Calculated properties

Within TM, Mn<sub>5</sub>Fe<sub>2</sub> (C2/c) is found to have a density of states within about 0.4 eV of the Fermi energy of 1.226 states/eV per atom.